First-principles data

| Crystal | Space group | System | Functional | Remark | Result |
|---|---|---|---|---|---|
| pyridine* on clean Ru(0001) | - | molecularly adsorbed at 0.99 per nm² | vdW-DF2 | - | shortest bond from adsorbate N to surface Ru 2.22 angstrom |
| O in place of one Si atom 0.5 Å below the Si-terminated tetragonal WSi2(112) surface | - | O relaxes off the site | BEEF-vdW on rescaled rev-vdW-DF2 geometries | the same calculation in rev-vdW-DF2 missed its lab check on pure metals | energy to replace one silicon atom with oxygen, using gaseous H2O minus H2 as the source and solid silicon as the sink 0.03 eV; ΔE_seg (this site minus the equivalent site at 4.4 Å depth) -3.55 eV |
| CdS (cadmium(II) sulfide) | #186 | (0001) I2 intrinsic stacking fault, ε_⊥ = +3% (tension positive), energies as enthalpies at the resulting constant normal stress | LDA on r2SCAN geometries | - | change in electron potential energy across the fault in the direction of the cation face -0.043 eV |
| Hf(OEt)4 adsorbed on hydroxylated α-Al2O3(0001), with 15.3 bridging OH per nm² | - | molecularly adsorbed at 0.73 per nm² | ωB97M-V//r2SCAN+rVV10 | not checked against measurements; counts from the monomer, though the vapour can be largely dimers | adsorbate binding energy E_b (more negative = stronger binding) -2.07 eV |
| wurtzite GaN | P63mc | interstitial Li, in its lowest form at each charge | r²SCAN | not checked against measurements | lowest of the three principal elastic dipole components, charge +1, Fermi level pinned to the VBM (positive = lattice dilation) 4.3 eV; P_2 (principal elastic dipole components ordered P_1 ≤ P_2 ≤ P_3, positive = expansive), q = +1, E_F = E_VBM 7.6 eV; largest principal value of the elastic dipole tensor in charge state +1 with the Fermi level at the VBM (positive for lattice expansion) 7.6 eV |
| gaseous Ru(CO)(NH3) | - | name: ammine(carbonyl)ruthenium | B2GP-PLYP-D3(BJ)//ωB97X-D3(BJ) | not checked against measurements | vertical ionisation energy (VIE) 6.87 eV |
| HfSiO4 (hafnium orthosilicate) | #141 | antisite silicon on the hafnium sublattice, charge +2, spin 1, about C1 symmetry, nucleus: O with 1 Si at 1.72 Å and 1 Hf at 2.38 Å, with the most spin | HSE | a lower, rearranged state exists | ¹⁷O principal hyperfine coupling constant (smallest in magnitude) 40.8 MHz; ¹⁷O A-tensor eigenvalue of intermediate magnitude 42.4 MHz; largest-magnitude principal value of the ¹⁷O hyperfine tensor -152 MHz; core correction A_1c to the ¹⁷O Fermi-contact hyperfine coupling 54.8 MHz |
| Cu3Ge (tricopper germanide) | #59 | slip on (001) with slip vector [010], interplanar spacing at the slip plane 1.48 Å, lattice parameters b < c < a | r²SCAN | not checked against measurements; the true top may lie between two points | unstable SFE with both in-plane and out-of-plane relaxation 796 mJ/m²; normalised shear displacement at the peak of the γ-line, relaxed laterally and along the normal 0.5 |
| amorphous HfO2 with 6.7×10¹⁴ OH/cm² | - | reaction O-H* + HfCp2Me2 → O-Hf(C5H5)Me2* + CpH (HfCp2Me2 = bis(cyclopentadienyl)dimethylhafnium) at a full inhibitor layer of trimethoxy(propyl)silane (bound by Si(nPr)(OMe)3 + H* → SiC5H13O2* + CH4O; 2.5 per nm²), less one molecule per cell,, at a gas pressure of 10 Pa, in a 1.19 nm² simulation cell | transition-state theory on HSE06-D3(BJ)//r2SCAN+rVV10 | not checked against measurements; from a constrained structure, not a true saddle; one patch of a glass that a learned potential made; with estimated vibrations | log10 of the net rate per site in s⁻¹ at 150 °C, for this reaction in the absence of competing ones -25.8; log10 of the net rate per site in s⁻¹ at 250 °C, for this reaction in the absence of competing ones -21.4; log10 of the net rate per site in s⁻¹ at 350 °C, for this reaction in the absence of competing ones -18.4 |
| gaseous TiF2 | - | - | PBE0-D3(BJ) | - | total dipole moment 2.06 D; HOMO level -5.77 eV; theoretical E_gap (HOMO-LUMO) 3.24 eV; E_ZPVE 9.0 kJ mol⁻¹; S°(298 K) 279 J/(mol K); harmonic frequency of the strongest IR band 744 cm⁻¹ |
| CHC* on Si-terminated PtSi(011) (setting with b < a < c) | - | - | rev-vdW-DF2 | this method missed its lab check | formation energy relative to CH4(g) and H2(g) 3.52 eV |
| TiO2:Al,F (rutile, 1 Al_Ti + 1 F_O in 8 f.u.) | - | lowest-energy configuration found, (110) film under -2% biaxial strain, space group Cm, ideal rutile axes with a ≤ b | r2SCAN+rVV10 | not checked against measurements; from finite fields, so perhaps 2-3% low | ε_∞ along a 5.39; high-frequency relative permittivity ε_∞ in the b direction 5.39; high-frequency relative permittivity parallel to the c axis 6.29 |
| tetragonal Hf0.5Zr0.5O2 in P42/nmc with Gd at 6.25% and Ti at 3.12% of the cation sites and O vacancies at 1.56% of the O sites for charge neutrality | - | unstressed, disorder represented by a single Zr15Hf14Gd2TiO63 quasirandom cell | r2SCAN+rVV10 | this method missed its lab check | energy referenced to the polar Pca21 structure 4.5 meV per formula unit |
| Sr-doped m-ZrO2 (P21/c, 6.25% cation substitution, 3.12% of O sites vacant for charge compensation, dopants filling successive cation planes normal to the polar-phase c axis) | - | fully relaxed Zr30Sr2O62 supercell | r2SCAN+rVV10 | - | ECN(Sr) 4.9; average length of bonds to Sr 2.370 angstrom; ECN(Zr) 6.7; average length of bonds to Zr 2.142 angstrom; ECN(O) 3.4; average length of bonds to O 2.147 angstrom |
| Al (aluminium) | #225 | suspended 0.76 nm diameter [110]-oriented nanowire, 8 atoms per unit cell, T = 300 K, transport along the wire axis | r²SCAN | not checked against measurements; another spin state competes | ballistic Landauer conductance at μ − E_F = -0.2 eV 9.91 G₀; ballistic Landauer conductance at μ − E_F = -0.1 eV 9.44 G₀; ballistic Landauer conductance at μ − E_F = +0.1 eV 10.5 G₀; ballistic Landauer conductance at μ − E_F = +0.2 eV 9.88 G₀ |
| single Ru_Al defect 5.8 Å beneath the Al-terminated RuAl(100) surface | - | - | RPBE on rescaled rev-vdW-DF2 geometries | the same calculation in rev-vdW-DF2 missed its lab check on pure metals; magnetic, but relaxed without spin | substitution energy E_sub (Ru on the Al site, elemental solid reference states) 2.20 eV |